DFT results

We ran rVV10 on the S_Se defect (site 1 of 2) in Mo1 Nb2 Se2 Te4 in P3m1 (1 in 8) (remark: doubtful: the cells may differ in a second way, such as a distortion that only some of them made, so their differences needn't come from the stated change) and found that its density of electronic states g(E) within roughly 0.4 eV on either side of the Fermi level is 0.678 states/eV per atom. When the Va_Zr^{×} defect (next to 3 Si and 4 Zn) in Si1 Zn1 Zr2 in Amm2 (28-atom cell) is calculated with r2SCAN, the density of electronic states g(E) within roughly 0.4 eV on either side of the Fermi level is 0.638 states/eV per atom. We ran BEEF-vdW on Cu2 V1 in Immm and found that its density of electronic states g(E) within roughly 0.4 eV on either side of the Fermi level is 0.962 states/eV per atom. When Y2IrRh3Ge4 in P-4m2 is calculated with r2SCAN, the density of electronic states g(E) within roughly 0.4 eV on either side of the Fermi level is 0.435 states/eV per atom. We ran LDA on the O_i^{×} defect in Ir1 K1 Li6 O6 in R-3m (28-atom cell) and found that its density of electronic states g(E) within roughly 0.4 eV on either side of the Fermi level is 0.329 states/eV per atom, its spin polarization near the Fermi level is -46.50 %, its total spin magnetic moment of the cell is 3.98 Bohr magnetons and its maximum local spin moment is 1.170 Bohr magnetons. When Pd1 Sr4 Zn3 in Pmm2 is calculated with HSE12s, the density of electronic states g(E) within roughly 0.4 eV on either side of the Fermi level is 0.606 states/eV per atom. We ran HSEsol on the Mn_Sb defect in La1 Sb1 Te1 Y1 in R3m (1 in 7) and found that its density of electronic states g(E) within roughly 0.4 eV on either side of the Fermi level is 0.394 states/eV per atom. When Mn2FeB2 in P4/mbm is calculated with WC, the density of electronic states g(E) within roughly 0.4 eV on either side of the Fermi level is 0.793 states/eV per atom, the spin polarization near the Fermi level is 20.31 % and the maximum local spin moment is 1.785 Bohr magnetons. When Bi substituting for As (4-fold site) in La2Pd4As3Te in P-4m2 (16.7% Bi) is calculated with mBEEF, the density of electronic states g(E) within roughly 0.4 eV on either side of the Fermi level is 0.439 states/eV per atom. When Mg2 Sn5 in P4/mbm is calculated with HSE06 (remark: doubtful), the density of electronic states g(E) within roughly 0.4 eV on either side of the Fermi level is 0.399 states/eV per atom. We ran HISS on the Ni_Fe defect in Fe1 Pt3 in P4/mmm (1 in 8) and found that its density of electronic states g(E) within roughly 0.4 eV on either side of the Fermi level is 0.338 states/eV per atom, its spin polarization near the Fermi level is -7.47 %, its total spin magnetic moment of the cell is 8.854 Bohr magnetons and its maximum local spin moment is 4.028 Bohr magnetons. We ran LDA on B6 Mo1 Zr2 in P6/mmm and found that its density of electronic states g(E) within roughly 0.4 eV on either side of the Fermi level is 0.369 states/eV per atom. When Si substituting for Ag in Ti2Ag in I4/mmm (1 in 9) is calculated with HSE12s, the density of electronic states g(E) within roughly 0.4 eV on either side of the Fermi level is 0.513 states/eV per atom. We ran PBEsol on Zn substituting for In (next to 2 Ca, 8 In and 2 Rh) in CaRhIn4 in Pmma (1 in 16) and found that its density of electronic states g(E) within roughly 0.4 eV on either side of the Fermi level is 0.314 states/eV per atom. When the Ga_Al defect in Zr3AlC2 MAX phase (1 in 6) is calculated with PBEsol, the density of electronic states g(E) within roughly 0.4 eV on either side of the Fermi level is 0.324 states/eV per atom. When Nb7 Pt1 in R-3m is calculated with PBEsol, the density of electronic states g(E) within roughly 0.4 eV on either side of the Fermi level is 0.805 states/eV per atom.